First-principles data

An isolated sheet of GeTiSe3 (R-3) (2L) was studied in LDA, where its electron affinity χ equals 5.28 eV.
A sheet of Pd2GeO6 was studied in SCAN+rVV10, where its electron affinity χ equals 6.27 eV.
An isolated sheet of InGeTe3 (P-31m) (2L) was studied in rVV10, where its electron affinity χ equals 4.92 eV.
Within PBEsol, Rb2PdF3Br(110) surface (Amm2) (d_slab = 7.2 Å) (remark: doubtful: the cells may differ in a second way, such as a distortion that only some of them made, so their differences needn't come from the stated change) is found to have an electron affinity χ of 3.26 eV.